Computed values

DFT-PBEsol run on ordered FeSi0.5Ge0.5 (P4/mmm) finished: bulk modulus K = 231 GPa